{"compound": "phosphorus-doped oxide (PSG) with 1 P per 8 Si (Si32P4O74 cell)", "system": "one H2 molecule, diffusion-path bottleneck for a single cell, surrounding ring of 9 Si, 1 P and 10 O, nearest atom of the undisturbed glass 2.13 Å from the centre, closest gas–glass pair H–O at 2.35 Å, evaluated at the transition state", "method": "r²SCAN+rVV10", "remark": "the glass is a bond-switching model", "largest harmonic wavenumber of the guest species with the host immobilized [cm^-1]": 4390, "guest harm. vib. freq. (2nd highest, glass fixed) [cm^-1]": 720, "3rd highest harmonic frequency of the guest (host atoms fixed) [cm^-1]": 640, "4th highest harmonic eigenfrequency of the guest with the glass immobilised [cm^-1]": 340, "5th highest harmonic eigenfrequency of the guest with the glass immobilised [cm^-1]": 310}
{"compound": "SiBCN glass (H atomic fraction 8%, model stoichiometry Si28B24N54C8H10)", "system": "one CO2 molecule, at one cell's bottleneck, in a ring of 5 Si, 4 B, 1 C and 8 N atoms, centred 1.32 Å from the nearest atom of the undisturbed glass, closest contact O to H 2.04 Å, at the transition state", "method": "r²SCAN+rVV10", "remark": "the glass is a bond-switching model; for the intact gas, which may also react with the glass", "7th highest harmonic eigenfrequency of the guest with the glass immobilised [cm^-1]": 160, "8th highest harmonic eigenfrequency of the guest with the glass immobilised [cm^-1]": 90}
{"compound": "amorphous SiO2", "system": "one Ar atom, at one cell's lowest site, centred 3.05 Å from the nearest atom of the undisturbed glass, closest contact Ar to O 3.10 Å, at rest", "method": "r²SCAN+rVV10", "remark": "a learned potential made the glass", "largest harmonic wavenumber of the guest species with the host immobilized [cm^-1]": 110, "guest harm. vib. freq. (2nd highest, glass fixed) [cm^-1]": 70, "3rd highest harmonic frequency of the guest (host atoms fixed) [cm^-1]": 40}
{"compound": "SiOCN glass (H atomic fraction 11%, model stoichiometry Si40O40N18C10H14)", "system": "one CO2 molecule, at one cell's bottleneck, in a ring of 8 Si, 1 C, 1 N and 6 O atoms, centred 1.93 Å from the nearest atom of the undisturbed glass, closest contact O to O 2.40 Å, at the transition state", "method": "r²SCAN+rVV10", "remark": "the glass is a bond-switching model; for the intact gas, which may also react with the glass", "largest harmonic wavenumber of the guest species with the host immobilized [cm^-1]": 2410, "guest harm. vib. freq. (2nd highest, glass fixed) [cm^-1]": 1350, "3rd highest harmonic frequency of the guest (host atoms fixed) [cm^-1]": 630, "4th highest harmonic eigenfrequency of the guest with the glass immobilised [cm^-1]": 610, "5th highest harmonic eigenfrequency of the guest with the glass immobilised [cm^-1]": 370, "6th highest harmonic eigenfrequency of the guest with the glass immobilised [cm^-1]": 240}
{"compound": "organosilicate glass (SiCOH) with CH3/Si = 2/3 (Si27C18O45H54 model)", "system": "one CO2 molecule, at the transition state in the bottleneck of one simulation cell, centered 1.95 Å from the nearest atom of the unperturbed glass, shortest contact O···H 2.27 Å", "method": "r²SCAN+rVV10", "remark": "the glass is a bond-switching model", "largest harmonic wavenumber of the guest species with the host immobilized [cm^-1]": 2420, "guest harm. vib. freq. (2nd highest, glass fixed) [cm^-1]": 1360, "3rd highest harmonic frequency of the guest (host atoms fixed) [cm^-1]": 640, "4th highest harmonic eigenfrequency of the guest with the glass immobilised [cm^-1]": 630, "5th highest harmonic eigenfrequency of the guest with the glass immobilised [cm^-1]": 150, "6th highest harmonic eigenfrequency of the guest with the glass immobilised [cm^-1]": 100}
{"compound": "fluorosilicate glass (SiOF) with 7% F (modelled as Si36F8O68)", "system": "one Ne atom, at one cell's lowest site, centred 3.12 Å from the nearest atom of the undisturbed glass, closest contact Ne to F 3.14 Å, at rest", "method": "r²SCAN+rVV10", "remark": "the glass is a bond-switching model", "largest harmonic wavenumber of the guest species with the host immobilized [cm^-1]": 60, "guest harm. vib. freq. (2nd highest, glass fixed) [cm^-1]": 50, "3rd highest harmonic frequency of the guest (host atoms fixed) [cm^-1]": 30}
{"compound": "glassy Si4O5N2", "system": "one NO molecule, energetically preferred site in one glass model, centered 2.89 Å from the nearest atom of the unperturbed network, closest approach N–O at 2.88 Å, guest at rest", "method": "r²SCAN+rVV10", "remark": "a learned potential made the glass; the search can miss sites where the gas takes an electron or reacts", "largest harmonic wavenumber of the guest species with the host immobilized [cm^-1]": 1970, "guest harm. vib. freq. (2nd highest, glass fixed) [cm^-1]": 170, "3rd highest harmonic frequency of the guest (host atoms fixed) [cm^-1]": 150, "4th highest harmonic eigenfrequency of the guest with the glass immobilised [cm^-1]": 110, "5th highest harmonic eigenfrequency of the guest with the glass immobilised [cm^-1]": 70, "6th highest harmonic eigenfrequency of the guest with the glass immobilised [cm^-1]": 40}
{"compound": "amorphous HfO2", "system": "one He atom, at one cell's lowest site, centred 2.35 Å from the nearest atom of the undisturbed glass, closest contact He to O 2.40 Å, at rest", "method": "r²SCAN+rVV10", "remark": "a learned potential made the glass", "largest harmonic wavenumber of the guest species with the host immobilized [cm^-1]": 400, "guest harm. vib. freq. (2nd highest, glass fixed) [cm^-1]": 290, "3rd highest harmonic frequency of the guest (host atoms fixed) [cm^-1]": 190}
{"compound": "Si22C22O33H66 supercell representing low-k OSG (SiCOH) with one terminal methyl per Si", "system": "one Ar atom, energetically preferred site in one glass model, centered 2.39 Å from the nearest atom of the unperturbed network, closest approach Ar–H at 2.73 Å, guest at rest", "method": "r²SCAN+rVV10", "remark": "the glass is a bond-switching model", "largest harmonic wavenumber of the guest species with the host immobilized [cm^-1]": 80, "guest harm. vib. freq. (2nd highest, glass fixed) [cm^-1]": 70, "3rd highest harmonic frequency of the guest (host atoms fixed) [cm^-1]": 60}
{"compound": "hydrogenated amorphous silicon carbide (a-SiC:H, 42 at.% H, Si40C44H60 cell)", "system": "one CH4 molecule, at the saddle point for passage through one cell's bottleneck, whose centre lies 1.52 Å from the closest atom of the undistorted glass network, closest approach 1.77 Å between H and H", "method": "r²SCAN+rVV10", "remark": "the glass is a bond-switching model; a lower path may be missing", "7th highest harmonic eigenfrequency of the guest with the glass immobilised [cm^-1]": 1350, "8th highest harmonic eigenfrequency of the guest with the glass immobilised [cm^-1]": 1330, "9th highest harmonic eigenfrequency of the guest with the glass immobilised [cm^-1]": 1320, "10th highest harmonic eigenfrequency of the guest with the glass immobilised [cm^-1]": 550, "11th highest harmonic eigenfrequency of the guest with the glass immobilised [cm^-1]": 430, "12th highest harmonic eigenfrequency of the guest with the glass immobilised [cm^-1]": 330}
{"compound": "hydrogenated amorphous silicon carbonitride (SiCN:H) with 21% H (modelled as Si46N32C26H28)", "system": "one Kr atom, at one cell's bottleneck, in a ring of 6 Si, 3 C and 3 N atoms, centred 0.7 Å from the nearest atom of the undisturbed glass, closest contact Kr to H 2.34 Å, at the transition state", "method": "r²SCAN+rVV10", "remark": "the glass is a bond-switching model; bonds of the glass change", "largest harmonic wavenumber of the guest species with the host immobilized [cm^-1]": 260, "guest harm. vib. freq. (2nd highest, glass fixed) [cm^-1]": 180}
{"compound": "amorphous HfSiO4", "system": "one triplet O2 molecule, at one cell's bottleneck, in a ring of 1 Hf, 5 Si and 6 O atoms, centred 1.89 Å from the nearest atom of the undisturbed glass, closest contact O to O 2.37 Å, at the transition state", "method": "r²SCAN+rVV10", "remark": "a learned potential made the glass; the search can miss sites where the gas takes an electron or reacts", "largest harmonic wavenumber of the guest species with the host immobilized [cm^-1]": 1590, "guest harm. vib. freq. (2nd highest, glass fixed) [cm^-1]": 330, "3rd highest harmonic frequency of the guest (host atoms fixed) [cm^-1]": 300, "4th highest harmonic eigenfrequency of the guest with the glass immobilised [cm^-1]": 170, "5th highest harmonic eigenfrequency of the guest with the glass immobilised [cm^-1]": 150}
{"compound": "amorphous SiO2 with one OH group to six Si (modelled as Si36O75H6)", "system": "one triplet O2 molecule, at one cell's bottleneck, in a ring of 11 Si and 11 O atoms, centred 1.69 Å from the nearest atom of the undisturbed glass, closest contact O to O 2.45 Å, at the transition state", "method": "r²SCAN+rVV10", "remark": "the glass is a bond-switching model; the search can miss sites where the gas takes an electron or reacts", "largest harmonic wavenumber of the guest species with the host immobilized [cm^-1]": 1620, "guest harm. vib. freq. (2nd highest, glass fixed) [cm^-1]": 290, "3rd highest harmonic frequency of the guest (host atoms fixed) [cm^-1]": 270, "4th highest harmonic eigenfrequency of the guest with the glass immobilised [cm^-1]": 160, "5th highest harmonic eigenfrequency of the guest with the glass immobilised [cm^-1]": 130}
{"compound": "amorphous SiO_x network with stoichiometry x = 1.75 (represented by Si40O70)", "system": "one H2O molecule, at the top of the barrier for crossing a ring of 11 Si and 9 O at one periodic cell's bottleneck, centred 2.03 Å from the nearest atom of the undisturbed structure, closest gas–glass contact H–O 1.68 Å", "method": "r²SCAN+rVV10", "remark": "the glass is a bond-switching model", "largest harmonic wavenumber of the guest species with the host immobilized [cm^-1]": 3870, "guest harm. vib. freq. (2nd highest, glass fixed) [cm^-1]": 3700, "3rd highest harmonic frequency of the guest (host atoms fixed) [cm^-1]": 1570, "4th highest harmonic eigenfrequency of the guest with the glass immobilised [cm^-1]": 600, "5th highest harmonic eigenfrequency of the guest with the glass immobilised [cm^-1]": 430, "6th highest harmonic eigenfrequency of the guest with the glass immobilised [cm^-1]": 350}
{"compound": "hydrogenated amorphous silicon nitride (a-SiN:H, 20 at.% H, Si44N62H26 supercell)", "system": "one N2 molecule, energetically preferred site in one glass model, centered 2.13 Å from the nearest atom of the unperturbed network, closest approach N–H at 2.11 Å, guest at rest", "method": "r²SCAN+rVV10", "remark": "the glass is a bond-switching model; for the intact gas, which may also react with the glass", "largest harmonic wavenumber of the guest species with the host immobilized [cm^-1]": 2470, "guest harm. vib. freq. (2nd highest, glass fixed) [cm^-1]": 230, "3rd highest harmonic frequency of the guest (host atoms fixed) [cm^-1]": 190, "4th highest harmonic eigenfrequency of the guest with the glass immobilised [cm^-1]": 180, "5th highest harmonic eigenfrequency of the guest with the glass immobilised [cm^-1]": 120, "6th highest harmonic eigenfrequency of the guest with the glass immobilised [cm^-1]": 100}
{"compound": "glassy AlN", "system": "one Ne atom, energetically preferred site in one glass model, centered 1.57 Å from the nearest atom of the unperturbed network, closest approach Ne–Al at 2.26 Å, guest at rest", "method": "r²SCAN+rVV10", "remark": "a learned potential made the glass; bonds of the glass change; counted from a lower form of the glass", "largest harmonic wavenumber of the guest species with the host immobilized [cm^-1]": 320, "guest harm. vib. freq. (2nd highest, glass fixed) [cm^-1]": 230, "3rd highest harmonic frequency of the guest (host atoms fixed) [cm^-1]": 140}